rhombohedral Pb3Sb4O9(11-20) (space group R3, rhombohedral) by r2SCAN meta-GGA (remark: may be polar) → γ_surf 0.45 J/m2
monoclinic Cu2Be13Te14(010) (space group Pm, monoclinic) by r2SCAN meta-GGA → γ_surf 0.49 J/m2
tetragonal CdBe4Te5(100) (space group P-4m2, tetragonal) by r2SCAN+rVV10 → γ_surf 0.50 J/m2
monoclinic Sc2Zr8Ir9AuSb10(001) (space group Cm, monoclinic) by r2SCAN+rVV10 (remark: may be polar) → γ_surf 1.89 J/m2